Computed values

[r²SCAN+rVV10//rev-vdW-DF2] CH3OH* → CH3* + OH* elementary step on molybdenum (321) with 1.8 acac ligands per square nanometre, 1.67 nm² cell, acac: acetylacetonate (remark: the same calculation in rev-vdW-DF2 missed its lab check on clean surfaces' barriers; the layer has a lower arrangement that the search missed; the program warned about an electronic state; any barrier to entering the layer is left out): TS energy vs. gas-phase reactant = -0.42 eV
[r²SCAN+rVV10//rev-vdW-DF2] the reaction N2H4* → NH2NH* + H* on Ru(0001) precovered with 1.3 cod per nm², 1.59 nm² cell, cod: 1,5-cyclooctadiene (remark: the same calculation in rev-vdW-DF2 missed its lab check on clean surfaces' barriers; any barrier to entering the layer is left out): TS energy vs. gas-phase reactant = -0.60 eV
[optB88-vdW//rev-vdW-DF2] reaction Rh(MeCp)(chd)* → Rh(chd)* + (MeCp)* on Rh(211) precovered with 7.9 O per nm², 1.78 nm² cell, chd: 1,3-cyclohexadiene (remark: the same calculation in rev-vdW-DF2 missed its lab check on clean surfaces' barriers; the layer rearranges into a higher form than its reference, and a lower one may exist): TS energy vs. gas-phase reactant = -1.06 eV
[r²SCAN+rVV10//rev-vdW-DF2] step Ir(1,5-COD)(Cp)* ⟶ Ir(cyclo[CCHCHCHCH])(1,5-COD)* + H* on the (211) surface of Ir, cod: 1,5-cyclooctadiene (remark: the same calculation in rev-vdW-DF2 missed its lab check; the barrier may be far too high, as the path may not begin at the reactant's lowest pose; DFT didn't follow the whole path): TS energy vs. gas-phase reactant = -3.42 eV